{"compound": "the gas-phase reaction La(dmp)3 → La(dmp)2 + dmp", "system": "dmp: 3-dimethylaminopropyl", "method": "PBE0-D3(BJ)", "remark": "not checked against measurements; the functionals disagree widely", "bond dissociation enthalpy at 298 K [kJ/mol]": 302.3, "reaction entropy at 298 K and 1 bar [J/(mol K)]": 230}
{"compound": "gas-phase reaction Sc(EtCp)3 → Sc(EtCp)2 + EtCp", "method": "ωB97M-V//PBE0-D3(BJ)", "remark": "not checked against measurements", "bond dissociation enthalpy at 298 K [kJ/mol]": 295.2, "Gibbs energy of reaction at 298 K and 1 bar [kJ/mol]": 231, "Gibbs energy of reaction at 500 K and 1 bar [kJ/mol]": 186, "Gibbs energy of reaction at 700 K and 1 bar [kJ/mol]": 141}
{"compound": "gas-phase reaction W(SiMe3)Cl5 → WCl5 + SiMe3", "method": "PBE0-D3(BJ)", "remark": "not checked against measurements; spin-orbit coupling is treated only roughly", "bond dissociation enthalpy at 298 K [kJ/mol]": 132.7, "reaction entropy at 298 K and 1 bar [J/(mol K)]": 171}
{"compound": "gas-phase reaction Ge(OEt)2 → Ge(OEt) + OEt", "method": "CCSD(T)//PBE0-D3(BJ)", "remark": "not checked against measurements", "bond dissociation enthalpy at 298 K [kJ/mol]": 391.9}
{"compound": "gas-phase reaction BCl3(NH2Me) → BCl3 + MeNH2", "method": "CCSD(T)//PBE0-D3(BJ)", "bond dissociation enthalpy at 298 K [kJ/mol]": 127.8}
{"compound": "gas-phase reaction BEt2 → BEt + Et", "method": "ωB97M(2)//PBE0-D3(BJ)", "remark": "not checked against measurements", "bond dissociation enthalpy at 298 K [kJ/mol]": 307.4}
{"compound": "gas-phase reaction NbO(OH)3 → NbO(OH)2 + OH", "method": "ωB97M(2)//PBE0-D3(BJ)", "remark": "not checked against measurements", "bond dissociation enthalpy at 298 K [kJ/mol]": 498.7}
{"compound": "gas-phase reaction BH3(py) → BH3 + pyridine", "system": "py: pyridine", "method": "r2SCAN-D4//PBE0-D3(BJ)", "remark": "this method missed its lab check", "bond dissociation enthalpy at 298 K [kJ/mol]": 150.8}
{"compound": "the gas-phase reaction PHCl2 → PCl2 + H", "method": "CCSD(T)//PBE0-D3(BJ)", "bond dissociation enthalpy at 298 K [kJ/mol]": 303.1}
{"compound": "gas-phase reaction Zr(OMe)4(C2H4) → Zr(OMe)4 + C2H4", "method": "r2SCAN-D4//PBE0-D3(BJ)", "remark": "not checked against measurements; a ligand is only loosely held", "bond dissociation enthalpy at 298 K [kJ/mol]": 11.8}
{"compound": "gas-phase reaction Mn(CF3)(CO)5 → Mn(CF3)(CO)4 + CO", "method": "ωB97M(2)//PBE0-D3(BJ)", "remark": "this method missed its lab check", "bond dissociation enthalpy at 298 K [kJ/mol]": 172.0}
{"compound": "gas-phase reaction GeMe3(NEtMe) → GeMe3 + NEtMe", "method": "ωB97M-V//PBE0-D3(BJ)", "remark": "not checked against measurements", "bond dissociation enthalpy at 298 K [kJ/mol]": 311.4, "Gibbs energy of reaction at 298 K and 1 bar [kJ/mol]": 254, "Gibbs energy of reaction at 500 K and 1 bar [kJ/mol]": 215, "Gibbs energy of reaction at 700 K and 1 bar [kJ/mol]": 177}
{"compound": "gas-phase reaction ZrF2Cl2 → ZrFCl2 + F", "method": "ωB97M-V//PBE0-D3(BJ)", "remark": "not checked against measurements", "bond dissociation enthalpy at 298 K [kJ/mol]": 635.8, "Gibbs energy of reaction at 298 K and 1 bar [kJ/mol]": 594, "Gibbs energy of reaction at 500 K and 1 bar [kJ/mol]": 566, "Gibbs energy of reaction at 700 K and 1 bar [kJ/mol]": 538}
{"compound": "the gas-phase reaction ZrF4 → ZrF3 + F", "method": "r2SCAN-D4//PBE0-D3(BJ)", "remark": "not checked against measurements", "bond dissociation enthalpy at 298 K [kJ/mol]": 650.7}
{"compound": "gas-phase reaction Al(mmp)3 → Al(mmp)2 + mmp", "system": "mmp: 1-methoxy-2-methyl-2-propoxo", "method": "r2SCAN-D4//PBE0-D3(BJ)", "remark": "not checked against measurements", "bond dissociation enthalpy at 298 K [kJ/mol]": 482.1}
{"compound": "the gas-phase reaction GaEtCl2 → GaEtCl + Cl", "method": "r2SCAN-D4//PBE0-D3(BJ)", "remark": "not checked against measurements", "bond dissociation enthalpy at 298 K [kJ/mol]": 419.5}